DFT results

Calculations on Cd₇Sn₂ (#162) (lattice parameters set to In₇Sn₂ values) with PBEsol yield a density of states within about 0.2 eV of the Fermi level of 0.442 states/eV per atom.
Calculations on Mg₇Sn (#225) ((001) plane strained biaxially by +2%) with HSEsol yield a density of states within about 0.2 eV of the Fermi level of 0.308 states/eV per atom.
Calculations on VMoSiC₃ (#156) with PBEsol yield a density of states within about 0.2 eV of the Fermi level of 0.469 states/eV per atom.
With PBEsol, we obtain for MgLa₃Mn (#221) a density of states within about 0.2 eV of the Fermi level of 1.172 states/eV per atom.
With optPBE-vdW, we obtain for Pb₄Ge₃Sn (#35) a density of states within about 0.2 eV of the Fermi level of 0.265 states/eV per atom.
Calculations on Nb₃MoN₄ (#187) ((0001) plane strained biaxially by +0.5%) with PBEsol yield a density of states within about 0.2 eV of the Fermi level of 0.279 states/eV per atom, an energy relative to the unstrained cell of 0.964 meV/atom and a mean in-plane stress, positive in tension of 3.576 GPa.
Calculations on FeSn₄ (#124) ((001) plane strained biaxially by +1.5%) with PBEsol yield a density of states within about 0.2 eV of the Fermi level of 0.469 states/eV per atom and a mean in-plane stress, positive in tension of 1.198 GPa.
With PBEsol, we obtain for ZrTaNi₂Si₄ (#99) a density of states within about 0.2 eV of the Fermi level of 0.704 states/eV per atom, a spin polarisation near the Fermi level of -0.16 % and a largest spin moment on one atom of 0.073 μB.
Calculations on Ru₇Ni (#225) with PBEsol (remark: doubtful) yield a density of states within about 0.2 eV of the Fermi level of 0.982 states/eV per atom.
With SCAN, we obtain for YGe (F-43m) a density of states within about 0.2 eV of the Fermi level of 1.918 states/eV per atom and a mean Fermi velocity of 1.770 10⁵ m/s.
Calculations on Sc₄SeS₂ (#166) with rev-vdW-DF2 yield a density of states within about 0.2 eV of the Fermi level of 0.586 states/eV per atom.
Calculations on W₃TiC₂Ge₂ (#156) (lattice parameters set to Nb₃TiC₂Ge₂ values) with r2SCAN yield a density of states within about 0.2 eV of the Fermi level of 0.382 states/eV per atom, a shear modulus (Hill average) of 70.04 GPa, a Young's modulus (Hill average) of 183.1 GPa, an elastic constant C11 of 242.8 GPa, an elastic constant C12 of 117.3 GPa and an elastic constant C13 of 119.1 GPa.
With r2SCAN, we obtain for Cr₂Mn₃Al (#123) (+1.5% (100) biaxial strain, out-of-plane dimension fixed) a density of states within about 0.2 eV of the Fermi level of 0.511 states/eV per atom, an energy relative to the unstrained cell of 9.011 meV/atom and a mean in-plane stress, positive in tension of 8.432 GPa.
With optB88-vdW, we obtain for Hf3PO (Cmcm) a density of states within about 0.2 eV of the Fermi level of 0.538 states/eV per atom.
With SCAN, we obtain for HfNiGa (#189) a density of states within about 0.2 eV of the Fermi level of 0.274 states/eV per atom.
With HISS, we obtain for ZrSn (Cmcm) a density of states within about 0.2 eV of the Fermi level of 0.368 states/eV per atom and a mean Fermi velocity of 4.296 10⁵ m/s.
With GAM, we obtain for MnFe₄Co₄Ni (#99) (+3% uniaxial deformation along [110], cell otherwise fixed) a density of states within about 0.2 eV of the Fermi level of 1.026 states/eV per atom, a spin polarisation near the Fermi level of -67.52 % and a largest spin moment on one atom of 3.185 μB.
Calculations on In2SnN (P63/mmc) with revTPSS yield a density of states within about 0.2 eV of the Fermi level of 0.445 states/eV per atom.
With r2SCAN, we obtain for IrPt4Ag3 (P3m1) a density of states within about 0.2 eV of the Fermi level of 0.971 states/eV per atom and a spin polarisation near the Fermi level of -1.29 %.
Calculations on CoPtAl₂ (#4) with r2SCAN yield a density of states within about 0.2 eV of the Fermi level of 0.221 states/eV per atom, a spin polarisation near the Fermi level of -13.10 % and a largest spin moment on one atom of 1.178 μB.
With PBEsol, we obtain for Ag₉Cu (#12) a density of states within about 0.2 eV of the Fermi level of 0.249 states/eV per atom.
Calculations on ZrGa₃ (#139) with MS2 yield a density of states within about 0.2 eV of the Fermi level of 0.272 states/eV per atom and a mean Fermi velocity of 7.535 10⁵ m/s.
With LDA, we obtain for NbRuIr₂ (#123) a density of states within about 0.2 eV of the Fermi level of 0.688 states/eV per atom and a mean Fermi velocity of 5.168 10⁵ m/s.
With BEEF-vdW, we obtain for H-phase Ti₂AlN (+0.8% uniaxial strain parallel to [0001]) a density of states within about 0.2 eV of the Fermi level of 0.483 states/eV per atom.
With r2SCAN, we obtain for FeTi₂Si₂ (#127) (lattice parameters set to FeTi₂Ge₂ values) a density of states within about 0.2 eV of the Fermi level of 0.486 states/eV per atom, a spin polarisation near the Fermi level of -7.72 % and a largest spin moment on one atom of 2.632 μB.
With r2SCAN, we obtain for Sr2Pt4Si3 (I-4m2) (-3% biaxial strain in the (100) plane, other dimensions held) a density of states within about 0.2 eV of the Fermi level of 0.544 states/eV per atom, an energy relative to the unstrained cell of 32.36 meV/atom and a mean in-plane stress, positive in tension of -9.470 GPa.
With PBEsol, we obtain for Hf₄Nb₄Mo (#139) (-2.4% uniaxial strain parallel to [100]) a density of states within about 0.2 eV of the Fermi level of 1.493 states/eV per atom, an energy relative to the unstrained cell of 5.168 meV/atom and a uniaxial stress, positive in tension of -3.517 GPa.
With AM05, we obtain for BaLa₂Ir (#166) ((0001) plane strained biaxially by +0.5%) a density of states within about 0.2 eV of the Fermi level of 0.903 states/eV per atom.
Calculations on Ta₅RuGe₂ (#115) with OFR2 yield a density of states within about 0.2 eV of the Fermi level of 0.428 states/eV per atom.
Calculations on high-temperature cubic Ni₃Sn (at 8 GPa) with LAK yield a density of states within about 0.2 eV of the Fermi level of 0.646 states/eV per atom and a mean Fermi velocity of 5.012 10⁵ m/s.
With r2SCAN, we obtain for In3B2SbAs4 (Imm2) (-3.6% uniaxial strain along [100]) a density of states within about 0.2 eV of the Fermi level of 0.118 states/eV per atom and a uniaxial stress, positive in tension of -2.657 GPa.
Calculations on Co2PdGeSi2 (P4/mmm) (at 3 GPa) with r2SCAN yield a density of states within about 0.2 eV of the Fermi level of 0.354 states/eV per atom, a spin polarisation near the Fermi level of -11.05 % and a largest spin moment on one atom of 0.757 μB.